Crystal, Case, Functional, Remark, Result
HO2⁻-mediated Si–H bond oxidation of the Si model cluster Si(SiH3)3–H in water, "without extra explicit H₂O, c(etchant) = 1 mol/L, stepwise oxidation route", PBE0-D3(BJ)/SMD//B3LYP-D4, "this method missed its lab check; with so few waters the separated reactants lie too high, so the etchant seems too reactive", "Gibbs energy of the reactant complex relative to the separated reactants (25 °C) 25.4 kJ/mol; Gibbs energy of the intermediate relative to the separated reactants (adduct, 25 °C) -7.4 kJ/mol; Gibbs energy of the second transition state relative to the separated reactants (H-O forms, Si-H breaks and O-O breaks, 25 °C) 45.3 kJ/mol; Gibbs energy of the product complex relative to the separated reactants (25 °C) -419.3 kJ/mol"
aqueous-phase HF2⁻ attack cleaving the B–O linkage of a B(OH)2-OSi(OH)3 cluster representing borosilicate glass, "etchant 1 mol dm⁻³, 1 additional explicit solvent water, associative mechanism", ωB97M-V/SMD//B3LYP-D4, "this method missed its lab check; with so few waters the separated reactants lie too high, so the etchant seems too reactive", "Gibbs energy of the reactant complex relative to the separated reactants (25 °C) 1.9 kJ/mol; Gibbs energy of the first transition state relative to the separated reactants (B-F forms and H transfer, 25 °C) 32.0 kJ/mol; Gibbs energy of the intermediate relative to the separated reactants (adduct, 25 °C) -1.5 kJ/mol; Gibbs energy of the second transition state relative to the separated reactants (B-O breaks and H transfer, 25 °C) 45.0 kJ/mol; Gibbs energy of the product complex relative to the separated reactants (25 °C) -21.8 kJ/mol"
H3PO4-mediated Ge–Si bond hydrolysis in Ge(SiH3)2(OH)–SiH3 (SiGe cluster model) in water, "1 M etchant, +3 explicit H2O, direct reaction, no adduct formed", r2SCAN-D4/SMD//B3LYP-D4, this method missed its lab check, "Gibbs energy of the reactant complex relative to the separated reactants (25 °C) 14.2 kJ/mol; Gibbs energy of the transition state relative to the separated reactants (Ge-O forms, Ge-Si breaks and 2 H transfers, 25 °C) 160.1 kJ/mol; Gibbs energy of the product complex relative to the separated reactants (25 °C) 4.6 kJ/mol"
Si-N cleavage reaction in silicon nitride wet etching by aqueous HF2⁻ (model cluster Si(NH2)3-NH2), "plus 6 explicit H2O, etchant conc. 1 M, proceeding associatively", ωB97M-V/C-PCM//B3LYP-D4, this method missed its lab check, "Gibbs energy of the reactant complex relative to the separated reactants (25 °C) 20.3 kJ/mol; Gibbs energy of the first transition state relative to the separated reactants (Si-F forms, 25 °C) 39.9 kJ/mol; Gibbs energy of the intermediate relative to the separated reactants (adduct, 25 °C) -16.8 kJ/mol; Gibbs energy of the second transition state relative to the separated reactants (Si-N breaks, 25 °C) 3.5 kJ/mol; Gibbs energy of the product complex relative to the separated reactants (25 °C) -29.9 kJ/mol"
H2F3⁻-induced Si–O scission of Si(NH2)(OH)2-OSiH3 (SiON cluster model) in water, "plus 3 explicit H2O, etchant conc. 1 M, proceeding associatively", LC-ωPBE-D3(BJ)/SMD//B3LYP-D4, this method missed its lab check, "Gibbs energy of the reactant complex relative to the separated reactants (25 °C) 3.8 kJ/mol; Gibbs energy of the first transition state relative to the separated reactants (Si-F forms, 25 °C) 29.9 kJ/mol; Gibbs energy of the first intermediate relative to the separated reactants (adduct, 25 °C) -36.6 kJ/mol; Gibbs energy of the second transition state relative to the separated reactants (Si-F forms and H transfer, 25 °C) 7.1 kJ/mol; Gibbs energy of the second intermediate relative to the separated reactants (adduct, 25 °C) -21.1 kJ/mol; Gibbs energy of the third transition state relative to the separated reactants (H transfer, 25 °C) -14.0 kJ/mol"
the aqueous cleavage of the Ge-Si bond of GeH2(SiH3)-SiH3 (a cluster model of SiGe) by water, "4 further explicit waters, in pure water, direct path with no adduct", ωB97M-V/C-PCM//B3LYP-D4, this method missed its lab check, "Gibbs energy of the reactant complex relative to the separated reactants (25 °C) 33.6 kJ/mol; Gibbs energy of the intermediate relative to the separated reactants (with the bond broken and a new group on the center, 25 °C) 195.4 kJ/mol; Gibbs energy of the product complex relative to the separated reactants (25 °C) 37.9 kJ/mol"
"water-only wet etch step on an oxidized Ge nitride surface (cluster GeF3-NHGe(OH)3, Ge-N bond hydrolyzed)", "pure water, 3 explicit water molecules added, via the associative pathway", r2SCAN-D4/SMD//B3LYP-D4, this method missed its lab check, "Gibbs energy of the reactant complex relative to the separated reactants (25 °C) 5.0 kJ/mol; Gibbs energy of the first intermediate relative to the separated reactants (adduct, 25 °C) -25.0 kJ/mol; Gibbs energy of the second intermediate relative to the separated reactants (adduct, 25 °C) -38.1 kJ/mol; Gibbs energy of the third transition state relative to the separated reactants (H transfer, 25 °C) -37.6 kJ/mol; Gibbs energy of the third intermediate relative to the separated reactants (adduct, 25 °C) -47.9 kJ/mol; Gibbs energy of the fourth transition state relative to the separated reactants (Ge-O forms, 25 °C) -34.7 kJ/mol"
aqueous cleavage of the Si-O bond of Si(OSiH3)2(O⁻)-OSiH3 (a cluster model of SiO2 in an alkali) by HF with H3O⁺, "reactants plus 3 explicit H2O, preformed etchant complex conc. 1 M, associative mechanism", LC-ωPBE-D3(BJ)/SMD//B3LYP-D4, this method missed its lab check, "Gibbs energy of the reactant complex relative to the separated reactants (25 °C) -73.5 kJ/mol; Gibbs energy of the first transition state relative to the separated reactants (Si-F forms and H transfer, 25 °C) -28.6 kJ/mol; Gibbs energy of the first intermediate relative to the separated reactants (adduct, 25 °C) -46.7 kJ/mol; Gibbs energy of the second intermediate relative to the separated reactants (adduct, 25 °C) -43.5 kJ/mol; Gibbs energy of the product complex relative to the separated reactants (25 °C) -70.6 kJ/mol"